DFT results

[HSEsol] triclinic Zn6As2PBr3 [P1] (remark: doubtful: it includes the strain energy of another functional's geometry): excess enthalpy over a mechanical mixture of P2 Zn2AsBr and P2 Zn2PBr = -2.391 meV/atom